Simulation summary

NiIn4 [Cmce, No. 64], (111) facet, without spin polarization by r²SCAN+rVV10 -> surface energy 0.79 J/m²
HfZrGeO6 [P321, No. 150] by HSE -> calculated least direct gap 5.25 eV
Hg3CdTe4 [P-43m] by HSE -> calculated band gap 0.33 eV
Sr2Ca3F10 [R-3m, No. 166] by r²SCAN -> magnetic moment 0.00 μB per atom